Simulation summary

Task: estimate the r2SCAN with HSE06 band edges result for Nd vacancy in Nd(SO4)(OH) (P21/c).
Answer: unpaired electrons outside 4f shells (charge +2) 1, unpaired electrons outside 4f shells (charge +1) 0.00, unpaired electrons outside 4f shells (charge 0) 1, unpaired electrons outside 4f shells (charge -1) 0.00 and unpaired electrons outside 4f shells (charge -3) 0.00

Q: What does r2SCAN meta-GGA give for Heusler Co2FeGe (100) (No. 225) (top layer half a plane of FeGe, then 2 Co)?
A: The outer atoms move out from slab middle (Fe) is -0.18 Å and the outer atoms move out from slab middle (Ge) is -0.14 Å.